Calculated properties

compound; symmetry; case; method; remark; lowest zone-center optical phonon frequency (negative if imaginary) [cm⁻¹]
La2Ni3MnGa4; P-4m2, tetragonal; -; GGA-PBEsol; -; 54.48
SrMg2Ir4Si4; I-42m, tetragonal; -; PET-MAD-S 1.6 (machine-learned potential); -; 58.88
SrWNiAs2; I-4m2, tetragonal; -; MACE-MPA-0 (machine-learned potential); -; 63.56
C4H10O; P1, triclinic; at 6 GPa; r2SCAN+D3(BJ); -; 103.7
Zr4V5; I4/mmm; -; PET-OMat-S (machine-learned potential); -; 49.99
PbMgF4; Cmcm, orthorhombic; -; GGA-PBEsol; -; -95.75
Cr4HfSe8; P-3m1, trigonal; -; SevenNet-l3i5 (machine-learned potential); -; 44.51
Pd5Bi; Cmme; -; r²SCAN; -; 43.66
Ta2WSi2C5; P3m1, trigonal; -; PET-OMat-S (machine-learned potential); -; 22.34
C18H16N2O4; P-1; at 1.5 GPa; r2SCAN+D3(BJ); -; 69.33
Na3Ag3As2; R-3m, rhombohedral; -; GGA-PBEsol; -; 51.69
CrCoFe6; I4/mmm, tetragonal; -; r²SCAN; doubtful; 188.6